Relaxed structures from a DFT study of these cases:
- Al on In's site with added F near the interface of amorphous HfO2 on amorphous In2O3
- Al on In's site near the interface of amorphous HfO2 on amorphous In2O3

They can include metastable forms and reference structures, such as a clean host or a free molecule. Learned potentials proposed many of the starting structures, and made any amorphous part.

A periodic cell (AlFHf40In51O158, charge +1), relaxed in r2SCAN:
251
Lattice="11 0 0 0 11 0 0 0 26.2338" pbc="T T T"
O 10.906 9.508 0.06
Hf 7.733 8.232 0.222
O 5.9 9.502 0.237
Hf 5.521 5.521 0.3
O 9.537 7.174 0.257
O 0.032 4.599 0.412
In 9.874 0.276 0.588
O 1.111 0.815 0.601
In 1.812 5.756 0.628
O 3.893 6.543 0.646
O 7.77 0.906 0.728
O 2.755 3.704 1.015
O 2.868 9.632 1.204
In 5.785 0.353 1.396
In 0.802 2.931 1.43
O 3.815 1.266 1.607
In 4.474 8.35 1.598
O 8.675 9.354 1.723
O 6.562 7.333 1.809
O 9.947 1.998 1.887
In 7.96 2.827 2.03
In 10.668 8.35 1.975
O 5.598 4.627 2.069
O 1.418 7.234 2.19
In 2.176 0.127 2.507
O 6.135 2.008 2.684
In 4.232 3.056 2.704
O 1.009 4.719 2.93
O 8.278 4.66 3.038
O 5.638 10.051 3.142
O 0.226 10.169 3.142
O 1.393 1.922 3.299
In 7.465 8.967 3.368
In 6.547 5.859 3.464
O 4.256 7.43 3.53
In 10.149 5.319 3.656
In 2.364 6.397 3.839
O 9.83 7.43 3.766
In 10.331 1.363 3.889
O 8.284 1.857 4.106
O 3.521 4.435 4.2
O 2.7 10.467 4.524
In 6.344 0.823 4.591
O 4.352 1.878 4.646
In 1.594 3.545 4.673
O 7.043 7.455 4.718
O 10.435 3.382 4.794
In 4.231 8.927 5.005
O 7.841 10.255 4.977
In 0.825 9.561 5.119
O 6.417 4.806 5.359
O 2.261 7.981 5.415
In 8.293 3.441 5.514
O 1.276 5.534 5.572
O 10.72 0.431 5.697
O 9.16 5.418 5.711
In 4.784 3.556 5.841
In 8.907 7.459 5.782
In 3.233 0.77 6.148
O 5.109 10.528 6.146
O 6.687 2.225 6.27
O 1.851 2.476 6.444
O 10.31 8.854 6.49
In 8.984 10.592 6.633
O 4.66 7.798 6.902
In 10.762 4.802 6.956
In 6.066 6.168 6.966
In 2.636 6.606 7.076
O 4.211 5.079 7.24
O 9.637 2.982 7.404
O 7.447 7.754 7.436
In 0.347 1.495 7.535
O 4.197 2.231 7.499
O 1.87 10.773 7.532
In 5.827 9.271 7.948
In 5.977 1.313 8.044
O 1.549 4.889 8.127
O 7.462 10.782 8.11
O 10.172 6.449 8.156
O 10.143 10.994 8.384
In 2.914 3.454 8.584
O 7.258 5.144 8.576
In 0.29 9.083 8.566
O 1.721 7.587 8.654
O 4.687 10.842 8.956
In 8.425 6.911 9.129
In 8.63 3.321 9.277
O 1.431 2.06 9.381
In 2.544 0.144 9.543
O 6.751 2.452 9.537
In 0.673 5.955 9.694
O 9.479 8.709 9.702
O 10.249 4.346 9.943
O 6.518 9.035 9.989
In 8.701 10.694 9.957
In 5.969 4.377 10.119
O 5.248 6.562 10.152
O 3.997 3.97 10.256
O 1.04 9.97 10.388
F 3.592 8.964 10.587
O 9.249 1.678 10.695
In 5.14 10.414 11.044
In 0.217 2.919 11.109
Al 6.277 7.687 11.137
O 7.909 6.949 11.239
O 3.521 0.7 11.291
O 1.53 4.688 11.32
O 0.333 7.17 11.329
O 7.613 4.052 11.405
O 5.353 6.077 11.617
In 9.598 8.209 11.845
In 1.844 8.702 11.846
In 3.455 5.104 12.03
O 8.739 10.119 12.076
In 7.747 2.102 12.231
O 6.426 0.5 12.268
O 5.65 8.697 12.463
O 1.037 1.858 12.743
O 2.674 6.952 12.745
In 3.194 1.95 12.836
O 10.198 4.061 12.923
O 4.466 3.529 13.023
In 8.341 5.217 12.996
In 0.53 5.772 12.994
O 0.136 9.08 13.289
O 3.143 9.429 13.414
O 9.606 6.866 13.488
In 7.015 9.914 13.591
In 10.162 10.866 13.592
O 9.249 1.683 13.846
O 7.088 3.125 14.002
Hf 4.239 7.849 14.084
O 1.615 4.196 14.164
O 4.238 5.794 14.234
Hf 0.16 2.83 14.481
O 6.961 5.641 14.476
O 3.766 1.084 14.625
Hf 5.405 4.168 14.77
O 8.798 9.437 14.75
O 6.05 8.258 14.936
In 2.27 10.59 14.853
O 0.505 0.704 15.096
O 0.719 6.444 15.064
O 6.937 0.348 15.206
Hf 10.462 8.01 15.229
Hf 2.519 5.529 15.532
Hf 8.001 2.263 15.612
O 9.618 3.716 15.586
O 1.144 9.05 15.731
O 3.594 3.802 15.915
O 3.304 7.43 15.911
O 9.064 6.611 16.2
Hf 7.001 6.914 16.163
Hf 4.945 0.718 16.296
O 5.97 2.688 16.287
O 3.776 10.018 16.359
O 0.942 2.663 16.524
O 9.264 0.915 16.569
O 5.668 5.434 16.621
Hf 8.174 10.185 16.638
O 9.906 9.091 17.012
Hf 9.355 4.875 17.248
Hf 2.399 8.699 17.275
Hf 0.183 1.001 17.391
O 2.001 5.223 17.435
O 7.153 8.564 17.355
O 8.067 3.332 17.475
O 6.375 0.059 17.601
O 3.669 1.322 17.708
Hf 2.63 3.215 17.67
Hf 6.275 4.13 17.99
O 1.383 10.461 17.98
O 0.846 7.556 18.118
O 7.622 5.746 18.214
O 4.435 3.619 18.559
O 10.676 4.601 18.692
O 8.553 10.259 18.827
O 1.491 1.796 18.925
O 10.073 1.659 19.01
Hf 10.274 8.711 18.998
Hf 6.543 9.758 19.106
O 3.197 9.091 19.175
Hf 2.926 0.221 19.389
Hf 1.31 5.931 19.351
O 5.854 7.936 19.476
O 2.148 3.977 19.661
O 3.246 6.304 19.705
O 9.056 7.39 19.811
O 4.946 10.767 19.936
Hf 0.231 3.066 20.11
O 6.183 4.565 20.096
Hf 7.172 6.501 20.207
Hf 8.956 0.648 20.409
O 10.574 10.107 20.401
Hf 4.114 3.787 20.529
O 7.219 1.867 20.584
O 0.497 7.627 20.613
Hf 4.067 7.777 20.579
O 3.695 1.799 20.759
O 7.203 10.31 21.033
O 0.307 5.056 21.152
O 2.019 10.816 21.216
O 9.591 2.582 21.308
O 8.48 5.239 21.268
Hf 5.637 0.861 21.529
O 5.514 6.719 21.58
Hf 7.482 3.573 21.798
Hf 9.91 6.655 21.848
Hf 0.907 9.235 21.853
O 1.109 2.593 21.965
O 3.213 4.788 22.022
O 7.854 7.666 21.99
O 5.394 2.94 22.14
O 2.798 8.135 22.107
O 9.262 0.243 22.372
O 4.282 0.021 22.749
O 10.04 8.635 22.689
Hf 2.489 1.155 22.821
Hf 8.053 9.641 22.887
Hf 1.319 4.541 23.014
Hf 10.237 1.878 23.247
O 6.513 4.83 23.222
O 0.635 6.549 23.223
Hf 6.572 6.838 23.414
O 6.795 0.364 23.52
O 8.204 2.806 23.476
Hf 4.475 4.44 23.619
O 6.191 8.872 23.637
O 0.787 0.626 23.662
O 3.03 2.864 23.846
O 9.175 6.364 23.892
O 1.202 9.086 23.906
O 10.745 3.75 23.983
O 4.636 6.451 24.081
Hf 2.678 7.352 24.06
O 2.506 5.285 24.517
Hf 5.055 10.347 24.534
Hf 10.496 7.938 24.721
O 8.608 9.096 24.827
O 3.11 0.439 24.887
O 3.591 8.938 24.944
O 9.403 1.198 25.006
Hf 7.465 1.822 25.086
In 9.423 4.838 25.363
O 4.991 3.908 25.516
O 6.899 6.616 25.51
O 5.508 1.162 25.594
O 1.329 7.428 25.653
Hf 1.868 10.044 25.683
In 3.563 2.248 25.892
O 7.886 3.619 26.178

A periodic cell (AlFHf40In51O158, charge +1), relaxed in r2SCAN:
251
Lattice="11 0 0 0 11 0 0 0 26.2338" pbc="T T T"
O 10.903 9.483 0.061
O 9.512 7.085 0.17
Hf 7.757 8.156 0.199
O 5.899 9.46 0.186
Hf 5.463 5.486 0.257
O 0.022 4.578 0.43
In 9.858 0.255 0.574
O 1.105 0.829 0.582
O 3.854 6.525 0.61
O 7.762 0.864 0.716
In 1.772 5.76 0.678
O 2.75 3.713 1.021
O 2.829 9.674 1.161
In 5.765 0.313 1.365
In 0.808 2.91 1.391
In 4.432 8.354 1.523
O 3.812 1.29 1.626
O 8.672 9.318 1.687
O 9.935 1.994 1.849
O 6.565 7.315 1.783
In 7.947 2.842 1.981
O 5.602 4.571 2.034
In 10.699 8.49 2.041
O 1.388 7.32 2.13
In 2.151 0.175 2.492
O 6.153 1.932 2.653
O 8.37 4.777 2.729
In 4.264 3.034 2.768
O 1.041 4.843 2.98
O 5.525 9.922 3.018
O 0.228 10.304 3.234
O 1.385 2.021 3.295
In 6.657 5.783 3.35
In 7.391 8.953 3.307
O 4.176 7.454 3.443
In 10.124 5.348 3.62
O 9.81 7.467 3.687
In 2.288 6.541 3.823
In 10.294 1.444 3.858
O 8.284 2.142 4.07
O 3.531 4.497 4.223
O 2.771 10.73 4.524
In 6.485 0.949 4.611
O 7.059 7.358 4.644
In 1.6 3.621 4.703
O 4.589 2.052 4.793
O 10.476 3.483 4.846
In 4.189 9.101 4.759
O 7.945 10.322 4.788
O 2.199 8.183 5.294
In 0.908 9.925 5.328
O 6.537 4.69 5.375
O 1.401 5.645 5.649
O 9.216 5.585 5.688
In 9.07 7.68 5.662
O 10.544 0.722 5.752
In 8.459 3.449 5.752
In 4.684 3.844 5.894
O 5.232 10.599 5.952
In 3.441 0.847 6.319
O 7.378 1.729 6.494
O 2.019 2.598 6.517
O 10.284 9.128 6.515
In 6.3 6.48 6.551
O 4.671 7.927 6.557
In 8.796 10.835 6.668
In 10.816 5.099 7.013
In 2.703 6.875 6.977
O 7.579 8.066 7.158
O 1.703 10.83 7.263
O 4.404 5.453 7.377
In 0.368 1.679 7.516
O 4.453 2.529 7.527
O 9.723 3.357 7.634
In 5.667 9.382 7.768
In 6.136 1.387 8.169
O 1.631 4.999 8.209
O 7.368 10.622 8.298
O 10.078 0.296 8.421
O 10.073 6.511 8.371
O 1.602 7.831 8.412
O 4.449 0.036 8.478
In 0.38 9.489 8.524
In 2.946 3.501 8.638
O 7.23 5.568 8.571
In 8.299 7.442 9.042
O 5.864 7.976 9.336
O 1.563 2.047 9.382
In 5.288 5.883 9.409
O 6.838 2.733 9.493
In 8.582 3.956 9.506
In 0.818 6.229 9.67
O 9.644 9.008 9.74
In 2.977 0.325 9.903
In 8.707 0.083 10.041
O 4.306 4.189 10.12
O 10.412 4.656 10.412
O 1.509 9.995 10.394
O 2.935 6.675 10.52
O 9.372 2.041 10.714
O 6.702 0.285 10.886
F 4.321 9.238 10.904
In 0.34 2.826 11.072
O 7.708 7.716 11.141
In 5.566 2.759 11.165
Al 5.812 8.199 11.17
O 3.785 1.594 11.295
O 7.46 4.318 11.491
O 5.458 6.439 11.525
O 0.486 7.182 11.487
In 2.295 8.413 11.498
O 1.814 4.22 11.813
In 9.72 8.348 11.799
In 3.616 5.318 11.947
O 6.768 1.143 12.129
O 8.938 10.333 12.066
In 8.416 2.768 12.529
In 7.415 6.117 12.589
O 0.865 1.478 12.765
In 0.091 5.496 12.767
O 5.893 8.726 12.911
O 4.649 3.622 12.969
O 10.266 3.653 13.028
In 2.867 2.369 13.067
O 9.355 6.787 13.241
O 0.148 9.037 13.349
In 7.199 10.258 13.309
O 3.113 8.793 13.385
In 10.388 10.935 13.449
O 3.83 5.965 14.005
O 9.192 1.524 14.058
O 7.159 3.343 14.229
O 1.649 3.755 14.361
O 6.43 6.056 14.427
O 3.594 0.95 14.483
Hf 4.573 7.935 14.568
O 8.77 9.327 14.647
In 2.222 10.287 14.583
Hf 0.108 2.577 14.671
O 0.68 6.306 14.665
Hf 5.401 4.227 14.832
O 6.85 0.332 15.085
Hf 10.44 7.979 15.095
O 0.535 0.482 15.197
Hf 2.369 5.447 15.462
O 6.246 8.431 15.569
Hf 7.932 2.124 15.711
O 9.633 3.531 15.722
O 1.209 8.775 15.684
O 3.635 3.826 15.892
O 3.845 9.675 15.922
Hf 4.862 0.556 16.128
O 9.11 6.421 16.146
O 3.416 7.121 16.199
O 5.889 2.527 16.299
Hf 7.121 6.814 16.39
Hf 8.058 9.956 16.486
O 9.149 0.703 16.604
O 0.869 2.436 16.659
O 5.763 5.277 16.657
O 9.947 9.056 16.902
Hf 9.346 4.704 17.31
O 1.799 5.023 17.347
Hf 2.377 8.512 17.294
Hf 0.12 0.738 17.421
O 6.232 10.698 17.425
O 3.595 1.081 17.556
Hf 2.584 3.077 17.638
O 8.032 3.157 17.567
O 7.544 8.312 17.68
Hf 6.245 3.939 18.032
O 1.42 10.287 17.958
O 0.806 7.427 18.078
O 7.634 5.595 18.243
O 4.408 3.358 18.547
O 10.627 4.461 18.759
O 8.528 10.238 18.804
Hf 10.161 8.585 18.914
O 10.078 1.541 19.016
O 1.51 1.621 18.96
O 3.238 8.987 19.145
Hf 6.566 9.651 19.098
Hf 1.26 5.799 19.335
Hf 2.924 0.101 19.389
O 5.819 7.843 19.462
O 2.132 3.854 19.603
O 3.206 6.191 19.605
O 9.068 7.225 19.837
O 4.966 10.728 19.88
Hf 0.238 2.915 20.112
O 6.113 4.468 20.076
Hf 7.146 6.407 20.208
O 10.555 9.952 20.311
Hf 8.939 0.56 20.399
Hf 4.086 3.647 20.515
Hf 4.037 7.625 20.548
O 7.204 1.781 20.554
O 0.49 7.483 20.565
O 3.658 1.678 20.779
O 7.189 10.229 21.031
O 0.311 4.936 21.153
O 1.984 10.7 21.219
O 9.584 2.482 21.3
O 8.438 5.129 21.254
Hf 5.625 0.759 21.517
O 5.489 6.61 21.567
Hf 7.458 3.469 21.794
Hf 9.891 6.535 21.821
Hf 0.88 9.094 21.785
O 1.091 2.474 21.977
O 3.192 4.691 21.971
O 7.818 7.581 21.951
O 5.375 2.837 22.119
O 2.776 8.008 22.072
O 9.303 0.129 22.352
O 10.021 8.523 22.635
O 4.269 10.909 22.725
Hf 2.486 1.057 22.829
Hf 8.047 9.552 22.867
Hf 1.302 4.45 23.013
Hf 10.235 1.793 23.249
O 6.489 4.737 23.206
O 0.594 6.457 23.213
O 8.2 2.705 23.446
Hf 6.582 6.747 23.407
O 6.787 0.281 23.499
Hf 4.447 4.378 23.588
O 6.192 8.782 23.627
O 0.808 0.583 23.77
O 3.007 2.799 23.826
O 9.113 6.285 23.845
O 1.179 9.022 23.855
O 10.726 3.675 23.992
O 4.638 6.381 24.085
Hf 2.665 7.289 24.05
O 2.513 5.224 24.465
Hf 5.064 10.276 24.525
Hf 10.482 7.862 24.683
O 8.62 9.036 24.797
O 3.146 0.404 24.878
O 3.56 8.892 24.926
O 9.381 1.114 24.983
Hf 7.451 1.759 25.071
In 9.41 4.82 25.377
O 4.968 3.855 25.49
O 6.877 6.546 25.5
O 5.501 1.115 25.577
O 1.302 7.354 25.61
Hf 1.837 10.044 25.616
In 3.549 2.226 25.897
O 7.879 3.556 26.122

A periodic cell (AlFHf40In51O158, net moment 1 μB), relaxed in r2SCAN:
251
Lattice="11 0 0 0 11 0 0 0 26.2338" pbc="T T T"
O 10.892 9.509 0.046
O 9.531 7.154 0.233
Hf 7.712 8.207 0.197
O 5.901 9.501 0.213
Hf 5.559 5.535 0.332
O 0.032 4.596 0.414
In 9.867 0.275 0.604
O 1.088 0.822 0.598
In 1.831 5.74 0.572
O 3.903 6.533 0.59
O 7.76 0.9 0.74
O 2.741 3.702 1.015
O 2.846 9.639 1.18
In 5.759 0.346 1.388
In 0.788 2.934 1.448
O 3.794 1.268 1.604
In 4.442 8.339 1.571
O 6.506 7.248 1.704
O 8.659 9.308 1.703
O 9.924 1.999 1.907
In 10.681 8.312 1.942
In 7.933 2.836 2.049
O 5.577 4.589 2.083
O 1.447 7.208 2.13
In 2.144 0.124 2.494
O 6.115 1.973 2.694
In 4.206 3.04 2.725
O 1.001 4.697 2.946
O 8.265 4.709 2.957
O 5.553 9.991 3.083
O 0.196 10.154 3.099
O 1.375 1.914 3.307
In 7.423 9.031 3.328
In 6.508 5.846 3.465
O 4.237 7.385 3.485
In 10.131 5.272 3.655
In 2.329 6.37 3.815
O 9.963 7.398 3.773
In 10.292 1.379 3.913
O 8.245 1.93 4.132
O 3.507 4.418 4.221
O 2.657 10.467 4.508
In 6.321 0.859 4.628
O 7.098 7.467 4.578
O 4.341 1.882 4.667
In 1.578 3.533 4.699
O 10.426 3.363 4.811
In 4.185 8.912 4.935
O 7.826 10.323 4.913
In 0.777 9.534 5.074
O 6.408 4.83 5.394
O 2.215 7.967 5.351
In 8.274 3.439 5.605
O 1.26 5.517 5.585
O 10.67 0.408 5.694
O 9.163 5.396 5.695
In 8.927 7.438 5.697
In 4.784 3.554 5.88
In 3.202 0.749 6.147
O 5.062 10.501 6.111
O 6.653 2.227 6.327
O 1.823 2.45 6.458
O 10.31 8.837 6.477
In 8.938 10.523 6.635
O 4.615 7.756 6.76
In 10.733 4.821 6.997
In 2.61 6.6 7.039
In 6.041 6.179 7.053
O 7.514 7.779 7.236
O 4.182 5.059 7.269
O 9.597 2.995 7.43
In 0.302 1.481 7.543
O 4.168 2.173 7.52
O 1.842 10.764 7.544
In 5.757 9.218 7.883
In 5.952 1.288 8.117
O 1.526 4.893 8.138
O 7.386 10.705 8.067
O 10.101 6.424 8.217
O 10.085 10.989 8.381
In 2.899 3.455 8.575
O 7.21 5.151 8.621
O 1.697 7.582 8.618
In 0.282 9.096 8.565
O 4.697 10.753 9.009
In 8.303 7.012 9.094
In 8.608 3.329 9.339
O 1.416 2.051 9.378
O 6.042 7.675 9.354
In 2.551 0.161 9.536
O 6.723 2.456 9.585
In 0.639 5.967 9.704
O 9.484 8.714 9.708
O 10.284 4.301 9.941
In 8.647 10.679 9.984
O 3.996 3.952 10.222
In 5.974 4.424 10.23
O 1.074 9.963 10.38
O 6.851 9.402 10.459
F 3.633 8.897 10.644
O 9.227 1.65 10.709
In 0.254 2.931 11.125
Al 6.249 7.612 11.149
In 5.08 10.423 11.162
O 3.496 0.741 11.301
O 1.577 4.722 11.335
O 7.942 6.939 11.305
O 0.351 7.191 11.34
O 7.677 4.02 11.427
O 5.379 6.081 11.418
In 9.602 8.22 11.85
In 3.551 5.223 11.949
In 1.848 8.715 11.87
O 8.785 10.147 12.151
In 7.754 2.077 12.262
O 6.384 0.51 12.381
O 5.617 8.626 12.513
O 1.049 1.871 12.758
In 3.198 2.036 12.837
O 2.667 6.972 12.81
O 10.226 4.092 12.937
O 4.479 3.599 13.005
In 8.36 5.282 12.956
In 0.58 5.785 13.004
O 0.164 9.097 13.307
O 3.171 9.468 13.407
O 9.652 6.891 13.515
In 7.036 9.877 13.593
In 10.176 10.876 13.628
O 9.264 1.703 13.871
O 7.073 3.109 14.015
Hf 4.257 7.875 14.106
O 1.63 4.197 14.196
O 4.276 5.832 14.269
Hf 0.163 2.855 14.489
O 7.02 5.633 14.508
O 3.772 1.129 14.619
Hf 5.425 4.192 14.761
O 8.809 9.427 14.779
In 2.285 10.624 14.837
O 6.074 8.272 14.976
O 0.517 0.724 15.115
O 0.747 6.454 15.09
O 6.956 0.35 15.223
Hf 10.489 8.016 15.237
Hf 2.55 5.543 15.533
Hf 8.008 2.273 15.618
O 9.626 3.729 15.599
O 1.168 9.077 15.727
O 3.616 3.812 15.922
O 3.323 7.442 15.949
O 9.095 6.63 16.23
Hf 7.026 6.919 16.176
Hf 4.96 0.735 16.282
O 5.979 2.7 16.301
O 3.79 10.036 16.335
O 0.946 2.677 16.542
O 9.273 0.925 16.583
O 5.682 5.448 16.632
Hf 8.182 10.196 16.644
O 9.936 9.127 17.022
Hf 9.368 4.882 17.253
Hf 2.411 8.718 17.267
Hf 0.191 1.008 17.394
O 2.018 5.227 17.439
O 7.19 8.568 17.382
O 8.078 3.34 17.488
O 6.37 0.062 17.608
O 3.68 1.326 17.708
Hf 2.642 3.224 17.667
Hf 6.28 4.132 17.986
O 1.397 10.478 17.99
O 0.86 7.568 18.11
O 7.632 5.752 18.217
O 4.444 3.621 18.566
O 10.688 4.609 18.697
O 8.56 10.277 18.837
O 1.502 1.806 18.934
O 10.083 1.669 19.02
Hf 10.284 8.72 18.991
Hf 6.554 9.769 19.109
O 3.207 9.107 19.172
Hf 1.321 5.938 19.338
Hf 2.935 0.238 19.389
O 5.861 7.947 19.471
O 2.157 3.986 19.666
O 3.254 6.312 19.701
O 9.068 7.395 19.81
O 4.952 10.773 19.948
Hf 0.241 3.074 20.114
O 6.195 4.566 20.096
Hf 7.181 6.505 20.191
Hf 8.966 0.659 20.416
O 10.585 10.114 20.396
Hf 4.122 3.798 20.532
O 7.227 1.875 20.59
O 0.508 7.63 20.599
Hf 4.074 7.791 20.564
O 3.704 1.811 20.761
O 7.21 10.323 21.039
O 0.311 5.06 21.153
O 2.018 10.833 21.224
O 9.598 2.592 21.318
O 8.486 5.246 21.261
Hf 5.643 0.871 21.534
O 5.516 6.715 21.55
Hf 7.487 3.583 21.799
Hf 9.92 6.658 21.835
Hf 0.914 9.238 21.836
O 1.113 2.598 21.971
O 3.213 4.794 22.026
O 7.853 7.674 21.982
O 5.4 2.947 22.144
O 2.808 8.158 22.092
O 9.277 0.248 22.379
O 10.044 8.638 22.672
O 4.282 0.039 22.753
Hf 2.49 1.166 22.83
Hf 8.056 9.647 22.882
Hf 1.323 4.549 23.011
O 6.513 4.842 23.209
O 0.667 6.569 23.194
Hf 10.237 1.891 23.262
Hf 6.547 6.853 23.381
O 6.799 0.372 23.526
O 8.203 2.812 23.482
Hf 4.481 4.45 23.624
O 6.181 8.886 23.616
O 0.796 0.657 23.704
O 3.037 2.876 23.846
O 9.219 6.362 23.874
O 1.197 9.108 23.887
O 10.747 3.765 23.986
O 4.614 6.475 24.024
Hf 2.673 7.365 24.041
O 2.502 5.293 24.526
Hf 5.054 10.357 24.533
Hf 10.496 7.943 24.701
O 8.6 9.084 24.812
O 3.117 0.457 24.894
O 3.579 8.955 24.928
O 9.401 1.204 25.019
Hf 7.467 1.83 25.096
In 9.418 4.86 25.378
O 4.998 3.931 25.519
O 6.911 6.595 25.45
O 5.507 1.175 25.597
O 1.318 7.435 25.629
Hf 1.851 10.069 25.661
In 3.57 2.27 25.894
O 7.878 3.626 26.183

A periodic cell (AlFHf40In51O158, charge -1), relaxed in r2SCAN:
251
Lattice="11 0 0 0 11 0 0 0 26.2338" pbc="T T T"
O 10.899 9.52 0.046
Hf 7.715 8.216 0.21
O 5.904 9.516 0.208
Hf 5.523 5.561 0.319
O 9.531 7.182 0.259
O 0.013 4.601 0.405
In 9.859 0.28 0.617
O 1.084 0.84 0.595
In 1.806 5.752 0.634
O 3.879 6.564 0.629
O 7.759 0.908 0.736
O 2.732 3.712 1.011
O 2.858 9.665 1.181
In 5.765 0.365 1.385
In 0.775 2.939 1.43
O 3.798 1.289 1.605
In 4.456 8.373 1.606
O 6.497 7.293 1.723
O 8.667 9.356 1.697
O 9.906 2.017 1.915
In 7.927 2.897 2.049
In 10.684 8.35 1.958
O 5.584 4.632 2.08
O 1.461 7.266 2.162
In 2.146 0.147 2.497
O 6.126 2.002 2.681
In 4.218 3.076 2.704
O 1.001 4.755 2.906
O 8.247 4.782 2.945
O 5.574 10.016 3.077
O 0.225 10.167 3.102
O 1.364 1.947 3.291
In 7.463 9.091 3.345
In 6.481 5.926 3.483
O 4.272 7.425 3.537
In 10.124 5.336 3.628
In 2.352 6.427 3.836
O 9.929 7.455 3.777
In 10.277 1.47 3.938
O 8.239 2.04 4.158
O 3.508 4.474 4.185
O 2.691 10.501 4.508
In 6.331 0.931 4.635
O 7.098 7.554 4.617
O 4.346 1.95 4.651
In 1.591 3.58 4.662
O 10.445 3.453 4.789
O 7.861 10.414 4.904
In 4.233 8.96 4.996
In 0.805 9.58 5.085
O 6.381 4.933 5.404
O 2.252 8.018 5.388
In 8.223 3.553 5.634
O 1.288 5.566 5.571
O 10.694 0.442 5.673
O 9.175 5.456 5.674
In 8.9 7.482 5.752
In 4.766 3.637 5.856
In 3.227 0.804 6.141
O 5.109 10.591 6.111
O 6.627 2.315 6.32
O 1.828 2.468 6.398
O 10.307 8.879 6.468
In 8.97 10.596 6.632
In 10.752 4.829 6.944
O 4.647 7.875 6.87
In 2.615 6.646 7.06
O 4.159 5.124 7.246
In 6.017 6.223 7.183
O 9.677 2.957 7.353
O 7.494 7.832 7.352
In 0.354 1.482 7.529
O 4.156 2.278 7.509
O 1.864 10.794 7.521
In 5.833 9.288 7.973
In 5.93 1.38 8.103
O 1.527 4.886 8.109
O 7.426 10.861 8.053
O 10.155 6.469 8.158
O 7.509 4.928 8.312
O 10.119 10.992 8.395
In 2.914 3.503 8.635
In 0.25 9.064 8.574
O 1.707 7.587 8.651
O 4.647 10.867 8.964
In 8.343 6.888 9.103
In 8.642 3.262 9.201
O 1.444 2.071 9.378
O 6.001 6.687 9.427
In 2.534 0.164 9.544
O 6.711 2.519 9.588
In 0.641 5.928 9.683
O 9.445 8.699 9.681
O 10.234 4.319 9.916
In 6.087 4.602 9.996
O 6.58 9.193 9.994
In 8.59 10.661 9.951
O 4.109 4.192 10.158
O 1.101 9.913 10.376
F 3.711 8.842 10.625
O 9.223 1.689 10.66
Al 6.21 7.641 10.988
In 0.181 2.926 11.114
In 5.138 10.473 11.072
O 3.481 0.716 11.328
O 1.577 4.622 11.275
O 7.918 6.981 11.284
O 0.324 7.142 11.306
O 7.56 4.163 11.42
In 9.616 8.219 11.822
In 1.877 8.625 11.837
In 3.537 5.131 11.964
O 5.139 6.543 11.967
O 8.852 10.159 12.057
O 6.518 0.561 12.178
In 7.745 2.205 12.184
O 5.837 8.85 12.388
O 0.933 1.772 12.726
O 2.527 6.82 12.824
In 3.093 1.974 12.891
O 10.178 4.082 12.906
In 8.333 5.342 12.949
O 4.419 3.512 13.007
In 0.571 5.734 12.992
O 0.222 9.092 13.271
O 3.276 9.294 13.344
O 9.649 6.909 13.493
In 7.143 10.009 13.517
In 10.301 10.923 13.506
Hf 4.511 7.671 13.637
O 9.253 1.674 13.849
O 7.03 3.043 14.003
O 1.609 4.11 14.157
O 4.24 5.744 14.327
Hf 0.138 2.812 14.507
O 6.986 5.56 14.504
O 3.762 1.006 14.598
O 8.85 9.456 14.73
Hf 5.379 4.12 14.771
In 2.342 10.422 14.787
O 6.056 8.158 14.862
O 0.594 0.659 15.098
O 0.688 6.379 15.102
O 6.934 0.315 15.199
Hf 10.469 7.989 15.222
Hf 2.529 5.555 15.548
Hf 7.993 2.238 15.592
O 9.603 3.707 15.576
O 1.17 8.991 15.739
O 3.575 3.758 15.925
Hf 6.954 6.886 16.134
O 3.318 7.314 16.114
O 9.036 6.607 16.196
Hf 4.93 0.683 16.293
O 5.959 2.645 16.305
O 3.754 10.011 16.422
O 0.906 2.639 16.543
O 9.272 0.89 16.557
O 5.677 5.378 16.639
Hf 8.184 10.156 16.609
O 9.908 9.067 17.009
Hf 9.347 4.868 17.233
Hf 2.437 8.626 17.279
O 7.129 8.555 17.327
Hf 0.185 0.946 17.376
O 8.071 3.31 17.461
O 1.97 5.162 17.453
O 6.38 0.051 17.59
O 3.659 1.298 17.715
Hf 2.617 3.189 17.658
Hf 6.276 4.084 17.994
O 0.831 7.514 18.128
O 1.319 10.4 18.057
O 7.628 5.706 18.238
O 4.426 3.593 18.566
O 10.649 4.572 18.702
O 8.55 10.234 18.822
O 1.482 1.763 18.924
O 10.069 1.621 19.009
Hf 10.3 8.704 18.987
Hf 6.541 9.743 19.082
O 3.196 9.058 19.207
Hf 1.301 5.893 19.335
Hf 2.904 0.189 19.373
O 5.858 7.92 19.482
O 2.135 3.939 19.678
O 3.242 6.26 19.712
O 9.073 7.373 19.808
O 4.944 10.763 19.914
Hf 0.22 3.036 20.096
O 6.181 4.538 20.104
Hf 7.182 6.478 20.185
Hf 8.954 0.622 20.406
O 10.556 10.086 20.424
Hf 4.101 3.773 20.526
O 7.215 1.854 20.584
O 0.505 7.614 20.619
Hf 4.063 7.74 20.576
O 3.686 1.781 20.766
O 7.194 10.3 21.027
O 0.296 5.04 21.155
O 2.011 10.804 21.225
O 9.586 2.561 21.307
O 8.473 5.228 21.279
Hf 5.621 0.85 21.505
O 5.519 6.682 21.569
Hf 7.471 3.559 21.797
Hf 9.913 6.647 21.835
Hf 0.906 9.216 21.848
O 1.097 2.573 21.97
O 3.208 4.778 22.028
O 7.854 7.66 21.981
O 5.388 2.925 22.142
O 2.807 8.119 22.111
O 9.256 0.233 22.381
O 4.283 0.017 22.747
O 10.039 8.623 22.69
Hf 2.49 1.149 22.816
Hf 8.044 9.63 22.879
Hf 1.316 4.534 23.006
Hf 10.237 1.864 23.248
O 6.509 4.814 23.229
O 0.642 6.543 23.212
Hf 6.565 6.828 23.389
O 6.8 0.346 23.537
O 8.206 2.796 23.479
Hf 4.473 4.438 23.625
O 6.175 8.861 23.618
O 0.796 0.622 23.689
O 3.029 2.861 23.843
O 9.188 6.354 23.887
O 1.197 9.078 23.902
O 10.744 3.739 23.982
O 4.627 6.455 24.066
Hf 2.671 7.345 24.064
O 2.5 5.278 24.517
Hf 5.057 10.344 24.534
Hf 10.488 7.932 24.716
O 8.593 9.078 24.815
O 3.118 0.451 24.887
O 3.575 8.946 24.935
O 9.409 1.192 25.018
Hf 7.469 1.809 25.09
In 9.41 4.825 25.348
O 4.978 3.936 25.533
O 6.91 6.601 25.472
O 5.501 1.178 25.589
O 1.308 7.41 25.647
Hf 1.854 10.069 25.659
In 3.561 2.268 25.89
O 7.879 3.613 26.173
